DFT (PBEsol) gives BaO6PbSn2 [P4/mmm, no. 123] (-0.5% strain applied along the [100] axis) an energy relative to the unstrained cell of 0.301 meV/atom and a uniaxial stress, positive in tension of -1.208 GPa.
PBE+rVV10L gives Cu3CoNi2P3 [Amm2] (-1.5% biaxial strain in the (010) plane) (remark: doubtful: it includes the strain energy of another functional's geometry) an energy relative to the unstrained cell of 2.105 meV/atom.
SevenNet-l3i5 (machine-learned potential) gives InO4P [P3121, no. 152] (applied [1-100]–[11-20] shear of +1.5%) an energy relative to the unstrained cell of 0.100 meV/atom and a shear stress of 0.142 GPa.
PET-OMat-S (machine-learned potential) gives Ti2GaAl [Cmmm] (+1.5% biaxial strain in the (100) plane, other dimensions held) an energy relative to the unstrained cell of 5.602 meV/atom and a mean in-plane stress, positive in tension of 3.635 GPa.
CHGNet 0.3.0 (machine-learned potential) gives WMo [Cmme] (+1% biaxial strain in the (100) plane) an energy relative to the unstrained cell of 2.734 meV/atom and a mean in-plane stress, positive in tension of 2.625 GPa.
DFT (PBE) predicts that Ba2HfTaO6 [P4/mmm] (-3.6% uniaxial strain along [001], other dimensions held) has an energy relative to the unstrained cell of 22.54 meV/atom and a uniaxial stress, positive in tension of -14.56 GPa.
PET-MAD-S 1.6 (machine-learned potential) predicts that In2TeS [Ima2] (-1.2% biaxial strain in the (001) plane) has an energy relative to the unstrained cell of 1.150 meV/atom and a mean in-plane stress, positive in tension of -0.516 GPa.
DFT (PBEsol) gives a 2D sheet of MoSe4W (ε_biax = +2% in plane) an energy relative to the unstrained cell of 10.38 meV/atom and a mean in-plane stress, positive in tension of 2.730 N/m.
PET-OMat-S (machine-learned potential) gives PtCoOSe [R3m] (+0.8% biaxial strain in the (0001) plane) an energy relative to the unstrained cell of 1.000 meV/atom and a mean in-plane stress, positive in tension of 1.292 GPa.
PET-MAD-S 1.6+D3(BJ) (machine-learned potential) predicts that Al3LuO6 [R3, no. 146] (+1.6% strain applied along the [1-100] axis) has an energy relative to the unstrained cell of 2.288 meV/atom and a uniaxial stress, positive in tension of 4.788 GPa.
DFT (PBE) gives PtNi4 [R-3m] (+2% biaxial strain in the (0001) plane, other dimensions held) (remark: doubtful) an energy relative to the unstrained cell of 13.76 meV/atom.
Stillinger-Weber (force field) predicts that Cd2SSe [P-4m2, no. 115] ((001)-plane biaxial strain: +0.75%) has an energy relative to the unstrained cell of 0.959 meV/atom and a mean in-plane stress, positive in tension of 0.772 GPa.
EAM (force field) gives Al4MoTi [Amm2, no. 38] ((010)-plane biaxial strain: -1%) (remark: doubtful: it relaxed to a cell whose proportions differ from the given one's by over 8%) an energy relative to the unstrained cell of 0.588 meV/atom and a mean in-plane stress, positive in tension of -0.556 GPa.
bond-order (force field) gives CdZnTe2 [P3m1] (-0.5% biaxial strain in the (0001) plane) an energy relative to the unstrained cell of 0.159 meV/atom and a mean in-plane stress, positive in tension of -0.279 GPa.
PET-MAD-S 1.6 (machine-learned potential) predicts that SSiZr [P4/nmm, no. 129] (+1.6% strain applied along the [100] axis) has an energy relative to the unstrained cell of 2.553 meV/atom and a uniaxial stress, positive in tension of 2.944 GPa.
SevenNet-l3i5 (machine-learned potential) predicts that Ga2In2SeTe3 [Fmm2, no. 42] (+1.5% strain applied along the [010] axis) has an energy relative to the unstrained cell of 0.563 meV/atom and a uniaxial stress, positive in tension of 0.389 GPa.
Tersoff (force field) predicts that Ge7Si [P3m1, no. 156] ((0001)-plane biaxial strain: +1%) has an energy relative to the unstrained cell of 2.573 meV/atom and a mean in-plane stress, positive in tension of 1.819 GPa.
DFT (PBEsol) predicts that As3GaIn4P2 [Imm2, no. 44] ((100)-plane biaxial strain: +3%) has an energy relative to the unstrained cell of 17.37 meV/atom and a mean in-plane stress, positive in tension of 3.402 GPa.
Tersoff (force field) predicts that GeSi6 [R3m, no. 160] ((0001)-plane biaxial strain: -1%) has an energy relative to the unstrained cell of 2.734 meV/atom and a mean in-plane stress, positive in tension of -2.166 GPa.
Stillinger-Weber (force field) gives wurtzite ZnTe [P63mc] (-0.5% biaxial strain in the (0001) plane) an energy relative to the unstrained cell of 0.380 meV/atom and a mean in-plane stress, positive in tension of -0.429 GPa.
rigid-ion Morse (force field) predicts that GeMg2O6Si [R3, no. 146] ((0001)-plane biaxial strain: +2%) has an energy relative to the unstrained cell of 11.28 meV/atom and a mean in-plane stress, positive in tension of 9.119 GPa.
PET-OMAD-S (machine-learned potential) predicts that a 2D sheet of Sb2Se2Te (ε_biax = +4.5% in plane) has an energy relative to the unstrained cell of 21.86 meV/atom and a mean in-plane stress, positive in tension of 2.501 N/m.
PET-OMat-S (machine-learned potential) gives S4SnTi [Pc, no. 7] ((001)-plane biaxial strain: +1.2%) (remark: doubtful: it relaxed to a cell whose proportions differ from the given one's by over 8%) an energy relative to the unstrained cell of 0.979 meV/atom and a mean in-plane stress, positive in tension of 0.559 GPa.
MACE-MPA-0 (machine-learned potential) gives C15 ScIr2 [Fd-3m] (-0.8% biaxial strain in the (110) plane) an energy relative to the unstrained cell of 2.306 meV/atom and a mean in-plane stress, positive in tension of -2.796 GPa.
DFT (PBEsol) gives B2Co2FeNi [Cm, no. 8] (+2% (010) biaxial strain, out-of-plane dimension fixed) (remark: doubtful) an energy relative to the unstrained cell of 12.49 meV/atom.
MACE-MPA-0 (machine-learned potential) gives V2HfSi [Fm-3m] (+3% uniaxial strain along [001]) an energy relative to the unstrained cell of 1.533 meV/atom and a uniaxial stress, positive in tension of 0.990 GPa.
DFT (PBEsol) predicts that Ga-I (+2.4% strain applied along the [010] axis) (remark: doubtful) has an energy relative to the unstrained cell of 3.965 meV/atom.
DFT-LDA gives Li7O6Ta [R3, no. 146] (-1% strain applied along the [0001] axis) an energy relative to the unstrained cell of 0.533 meV/atom and a uniaxial stress, positive in tension of -1.595 GPa.
DFT-LDA gives Al2NP [R3m, no. 160] ((11-20)-plane biaxial strain: -1%) an energy relative to the unstrained cell of 2.266 meV/atom and a mean in-plane stress, positive in tension of -2.622 GPa.
r2SCAN meta-GGA predicts that Ge2MoSi2W [Amm2, no. 38] ((001)-plane biaxial strain: +3%) has an energy relative to the unstrained cell of 34.55 meV/atom and a mean in-plane stress, positive in tension of 12.25 GPa.
PBE+D3 gives MgO2Zn [R-3m, no. 166] ((0001)-plane biaxial strain: +0.8%) an energy relative to the unstrained cell of 1.284 meV/atom and a mean in-plane stress, positive in tension of 2.593 GPa.
DFT (PBEsol) gives cassiterite (O2Sn) (under uniaxial strain of -3% in the [001] direction, other dimensions fixed) (remark: doubtful) an energy relative to the unstrained cell of 15.29 meV/atom.